First-principles data

## tetragonal intermetallic AgSn4 [P4/nbm, tetragonal]
GGA-PBEsol results
incompressibility: 57 GPa